Calculated properties

compound	space group	case	functional	remark	result
one Rh atom on a suspended 1H-MoS2 monolayer having a single upper-face S vacancy, with 2% biaxial tensile strain	-	adsorption geometry, approach from the underside	r2SCAN+rVV10	this method missed its lab check	height above the sheet's mid-plane -2.68 Å
InGaZnO4 (amorphous)	-	Ga atom (bonded to 4 O; 3.10 Å from the defect) at an O vacancy holding two H (charge 0; as two H on metals; the missing O was bonded to 2 Ga and 1 Zn; nearest metals Ga at 1.9 Å, Zn at 2.1 Å, Ga at 2.5 Å, Ga at 3.1 Å and Zn at 3.4 Å)	LAK on r2SCAN geometries	such values missed their lab check; a learned potential made the glass; the sign means little, as η is near 1	quadrupole coupling C_Q of ⁷¹Ga -17.0 MHz
tetragonal (P42/nmc) HfO2 with Er on 6.25% of the cation sites and compensating vacancies on 1.56% of the O sites	-	clamped to the polar phase's (111) plane at +2% biaxial strain, in its own lowest orientation, one quasi-random Hf30Er2O63 cell	LDA	not checked against measurements; the tetragonal cell is distorted, and is tetragonal only on average	mean optical permittivity 5.08
porous organosilicate glass (SiCOH) with a CH3:Si ratio of 2:3 (Si27C18O45H54 model)	-	reaction Si-O + H2O → Si-OH + H-O of one molecule with one Si-O bond, for a single site chosen for its low-energy product, bond length 1.63 Å, the Si under attack bound to 3 O and 1 C and the departing O to 2 Si at 160° to that bond	transition-state theory on r2SCAN+rVV10	not checked against measurements; the glass is a bond-switching model; rough, as the saddle's unstable mode wasn't resolved; no tunnelling or back reaction	log10 of the prefactor in s⁻¹ (including the zero-point term, 25 °C) 11.9; log10 of the rate constant in s⁻¹ (once the molecule is beside the bond, 400 °C) -1.2; log10 of the rate per bond in s⁻¹ (in equilibrium with the gas at 1 bar, 400 °C) -5.9; log10 of the prefactor in s⁻¹ (including the zero-point term, 400 °C) 11.4; log10 of the rate constant in s⁻¹ (once the molecule is beside the bond, 900 °C) 4.0; log10 of the rate per bond in s⁻¹ (in equilibrium with the gas at 1 bar, 900 °C) -1.1
germanium-doped tetragonal-phase ZrO2 (P42/nmc), doping level 6.25% of cation sites	-	epitaxially strained to the (111) plane of the polar phase at -2% biaxial strain, in its own lowest-energy orientation, single Zr30Ge2O64 SQS	r2SCAN	not checked against measurements	theoretical band gap (counting any defect levels) 4.69 eV
aluminum–krypton neutral-atom pair in isolation	-	lowest state found, impact parameter b = 0, vs. E_cm	scalar-relativistic LDA	not checked against measurements	distance of closest approach (at 1 eV) 2.223 Å; distance of closest approach (at 3 eV) 1.938 Å; distance of closest approach (at 10 eV) 1.613 Å; distance of closest approach (at 30 eV) 1.320 Å; distance of closest approach (at 100 eV) 0.988 Å; distance of closest approach (at 300 eV) 0.719 Å
an isolated pair of neutral P and Pt atoms	-	lowest electronic state found, relative to the separate atoms	scalar-relativistic r2SCAN	not checked against measurements	interaction energy (0.25 Å apart) 10812.7 eV; interaction energy (0.3 Å apart) 6912.8 eV; interaction energy (0.35 Å apart) 4643.8 eV; interaction energy (0.4 Å apart) 3226.5 eV; interaction energy (0.45 Å apart) 2286.7 eV; interaction energy (0.5 Å apart) 1650.5 eV
gas-phase dissociative ionization e⁻ + GeH(vinyl) → GeH + C2H3⁺ + 2 e⁻	-	-	ωB97M-V//ωB97X-D3(BJ)	not checked against measurements	thermochemical threshold energy at 0 K 11.60 eV
gas-phase silylation Ru(EtCp)2 + SiH4 → Ru(EtCp)(SiH3) + EtCpH	-	EtCpH: 1-ethylcyclopentadiene	ωB97M-V//ωB97X-D3(BJ)	-	Eckart tunneling factor at the highest transition state (100 °C) 1; Eckart tunneling factor at the highest transition state (200 °C) 1; Eckart tunneling factor at the highest transition state (300 °C) 1; Eckart tunneling factor at the highest transition state (400 °C) 1
gas-phase reaction BBr2 → BBr + Br	-	-	a collision-limit estimate on ωB97M-V//PBE0-D3(BJ)	not checked against measurements	log10 of an upper bound on the high-pressure rate constant in s⁻¹ (200 °C) -12.7; log10 of an upper bound on the high-pressure rate constant in s⁻¹ (300 °C) -7.8; log10 of an upper bound on the high-pressure rate constant in s⁻¹ (400 °C) -4.4
2×1-reconstructed Si(100) with both atoms of each dimer terminated by one H apiece	-	reaction Si-H* + HfCl4 → Si-Cl* + HfHCl3 at a full inhibitor layer of butylphosphonic acid (bound by BuPO3H2 + H* → PC4H10O3* + H2; 5.1 per nm²), simulation cell cross-section 1.18 nm²	optB88-vdW//r2SCAN+rVV10	not checked against measurements	reaction energy (from the separated reactants to the separated products) 2.42 eV
single Ir adatom on bare rutile TiO2(110)	-	unreacted with the surface	PBEsol	the same calculation in r2SCAN+rVV10 missed its lab check; depends on the slab's thickness	binding energy against the free atom (positive if bound) 3.26 eV
YF3(010)	-	reaction Y(acac)2* + F* + Hacac(g) → Y(acac)3* + HF(g) at a top Y atom (originally bonded to 8 F), 1.66 nm^2 surface supercell	HSE06-D3(BJ)//r2SCAN+rVV10	not checked against measurements; a state may be metastable	reaction energy of the ligand's uptake 0.48 eV
reaction Ru(chd)(CO)* → Ru(chd)* + CO* on Al-terminated RuAl(100)	-	chd: 1,3-cyclohexadiene	rev-vdW-DF2	the saddle has no imaginary mode on a rigid slab	Ru-C distance in the transition state (breaking bond) 3.63 Å; net Bader charge on the adsorbate in the transition state -3.26 e; zero-point correction to the forward barrier -0.02 eV
M-phase (P21/c) ZrO2 (111) film with 5 layers of metal ions and vacuum on both sides	-	biaxially strained by +1.5%, no adsorbates	one-shot HSE06 on r2SCAN+rVV10 orbitals and geometries	this method missed its lab check; the k-mesh can miss a band edge	ionisation energy (from the bulk band edge, mean of both faces) 7.81 eV
elementary step CCC(CH3)CO* + O* → CCC(CH2)CO* + OH* on Ru(10-15)	-	-	harmonic transition-state theory on rev-vdW-DF2	this method missed its lab check on barriers	log10 of the forward rate constant in s⁻¹ (200 °C, per site at unit coverages) -1.2; log10 of the forward rate constant in s⁻¹ (300 °C, per site at unit coverages) 1.1; log10 of the forward rate constant in s⁻¹ (400 °C, per site at unit coverages) 2.7; log10 of the backward rate constant in s⁻¹ (300 °C, per site at unit coverages) 4.5
aluminum nitride (AlN)	P63mc	ordered alloy formed by replacing 1 out of every 8 Al atoms with Fe, WZ structure, P3m1 Al7FeN8 cell, charge state q = 0, tension ∥ [0001], other σ_ij = 0	r2SCAN	-	volume change (at 15% tensile strain) 11.3 %; volume change (at 17.5% tensile strain) 14.0 %
β-Si3N4(0001) with 6.0 NH2 and 6.0 NH per nm²	-	reaction N-SiH2(NHtBu)* + NH3 → N-SiH2(NH2)* + tBuNH2 (co-reactant's ligand exchange; following N-H* + SiH2(NHtBu)2 → N-SiH2(NHtBu)* + tBuNH2; the grafted Si is bonded to one NH of the surface), 1.50 nm² cell	ωB97M-V//r2SCAN+rVV10 with a CCSD(T) cluster correction	not checked against measurements	adsorption energy before reaction (negative if bound) -0.35 eV; reaction energy (from the separated reactants to the separated products) 0.14 eV; reaction energy (from the separated reactants to the adsorbed products, before desorption) -0.43 eV; desorption energy of the gaseous product 0.56 eV
gaseous HfCl3(O2CH)⁻	-	doublet, anion of: trichloro(formato)hafnium	ωB97X-D3(BJ)	-	Hirshfeld charge on the Hf atom 0.39 e; Hirshfeld charge on each Cl atom -0.34 e; Hirshfeld charge on the formato ligand -0.37 e; Hirshfeld spin population on the Hf atom 0.89; lowest Hirshfeld spin population on one Cl atom 0.01; highest Hirshfeld spin population on one Cl atom 0.02
Cr on Hf's site in free-standing monolayer 1T-HfS2	-	-	r2SCAN+rVV10	a shallow level, mostly set by the cell's size; depends on the cell's size; one charge is never the lowest in HSE06 (negative U); such values missed their lab check	transition level above valence band (0/-1) 0.22 eV; transition level below conduction band (0/-1) 1.40 eV; transition level relative to the vacuum level (0/-1) -6.49 eV
α-Al2O3 (0001) (hydroxylated, bridging OH: 15.3 nm⁻²)	-	surface O atom (bonded to H and 2 Al, and to Ti of the adsorbate; donating 2 H bonds to O; level with the adsorbate-free surface's top heavy atom; O-Al 1.86 to 2.02 Å, O-adsorbate Ti 2.20 Å) beside the adsorbed product of the step O-H* + TiCl4 → O-TiCl3* + HCl, adsorbed at an areal density of 0.73/nm²	r2SCAN+rVV10	the product may have lower forms	bond length O-H 0.98 Å; shortest hydrogen-bond length from H to its acceptor (donated to O) 2.05 Å
a parallel bilayer of WS2 midway between AbA BcB and AbA CaC stacking	-	under a vertical pressure of 2 GPa, sites lettered from the bottom, anions in capitals	HSE06-D3(BJ) on r2SCAN+rVV10 geometries	not checked against measurements; sensitive to the layer spacing, which this method didn't relax	energy (enthalpy) relative to AbA BcB stacking 37.05 meV per unit cell
the reaction CH3C(CH2)NH2* → CH2C(CH2)NH2* + H* on Al-terminated θ-CuAl2(001)	-	-	r2SCAN+rVV10//rev-vdW-DF2	the same calculation in rev-vdW-DF2 missed its lab check	activation barrier from the adsorbed reactant 1.70 eV; energy of the transition state relative to the gas-phase reactant -0.40 eV
gas-phase oxidative addition of HCl to IrCl3 to form IrHCl4	-	-	transition-state theory with Eckart tunneling on ωB97M-V//ωB97X-D3(BJ)	this method missed its lab check on rates; may be far slower at low pressure; strong spin-orbit coupling is left out	log10 of the reaction probability per collision (100 °C, high-pressure limit) -6.6; log10 of the reaction probability per collision (200 °C, high-pressure limit) -6.1; log10 of the reaction probability per collision (300 °C, high-pressure limit) -5.7; log10 of the reaction probability per collision (400 °C, high-pressure limit) -5.4
a-InGaZnO (In:Ga:Zn = 2:1:2)	-	O atom (bonded to 2 In, 1 Ga and 1 Zn; 3.53 Å from the defect) at interstitial H (charge +1; as a hydroxyl; nearest metals Ga at 2.3 Å, Ga at 2.3 Å, Zn at 2.7 Å, In at 2.8 Å and Zn at 3.0 Å)	r2SCAN	such values missed their lab check; a learned potential made the glass	quadrupole coupling C_Q of ¹⁷O -3.40 MHz; field-gradient asymmetry η 0.65
an isolated pair of neutral Ne and Ni atoms	-	lowest electronic state found, head-on collision, by centre-of-mass energy	scalar-relativistic ωB97M-V	not checked against measurements	distance of closest approach (at 1000 eV) 0.4084 Å; distance of closest approach (at 3000 eV) 0.2656 Å
bare TiN(100)	-	reaction RuO4 → RuO3* + O* at a full inhibitor layer of ethanethiol (bound by EtSH → C2H5S* + ½ H2; 5.0 per nm²), 1.78 nm² cell, gas at 10 Pa	transition-state theory on r2SCAN+rVV10	not checked against measurements; from a constrained structure, not a true saddle; other bonds change too; the adsorbed precursor is ionized, so this holds only at about one per cell; the inhibitors move aside, over an unknown barrier; with estimated vibrations	log10 of the net rate per site in s⁻¹, ignoring competing reactions (150 °C) 4.3; log10 of the net rate per site in s⁻¹, ignoring competing reactions (250 °C) 4.3; log10 of the net rate per site in s⁻¹, ignoring competing reactions (350 °C) 4.2
O vacancy with added F near the interface of orthorhombic Hf0.5Zr0.5O2(100) on amorphous SiO2	-	0.7 Å beyond interface 1, inside orthorhombic Hf0.5Zr0.5O2	HISS	one site in one model; the same calculation in HSE06 missed its lab check	transition level above valence band of orthorhombic Hf0.5Zr0.5O2 (+1/0) 6.03 eV
TiRe intermetallic	Pm-3m	-	RPBE + Boltzmann transport	the same calculation in r2SCAN missed its lab check	electron mean free path at 295 K, as ρλ over the phonon-limited resistivity 9.62 nm; current-weighted electron mean free path at 295 K 10.8 nm
the aqueous oxidation of the Si-Si bond of Si(SiH3)2(OH)-SiH3 (a cluster model of silicon) by H2O2	-	3 further explicit waters, etchant at 1 mol/L, multistep oxidation	ωB97M-V/SMD//B3LYP-D4	this method missed its lab check; the change with temperature is unreliable	Gibbs energy barrier at 80 °C (largest rise from the reactants or any minimum reached first) 115.1 kJ/mol; log10 of the Eyring rate per bond in s⁻¹ (80 °C, 1 mol/L of etchant) -4.2
amorphous HfO2 surface at a coverage of 6.7 F atoms per nm²	-	reacted acetic acid (split into C2H3O2 (on Hf) and H (on O)), adsorbed at an areal density of 0.84/nm²	r2SCAN on r2SCAN+rVV10 geometries	one small patch, and a learned potential made the glass; the surface is metastable, as it has a lower form; other products may be lower	shift of the vacuum level by the adsorbate (relative to the adsorbate-free surface) -0.39 eV
a-InGaZnO (In:Ga:Zn = 1:4:1)	-	Ga atom (bonded to 4 O; 2.55 Å from the defect) at interstitial H (charge -1; as a hydroxyl; nearest metals Ga at 2.4 Å, In at 2.4 Å, Ga at 2.6 Å, Ga at 2.7 Å and Ga at 3.3 Å)	r2SCAN	not checked against measurements; a learned potential made the glass; metals trap two of the electrons, and in HSE06 such forms are almost never as stable as charge +1; includes a lasting rearrangement of the glass; without the cell's charged background, about 0.2 eV higher per unit of positive charge; with the core hole its sign may differ	initial-state Ga 1s binding-energy shift (relative to its element's mean in the defect-free film) -0.34 eV; initial-state Ga 1s binding-energy shift (relative to the same atom without the defect) -0.30 eV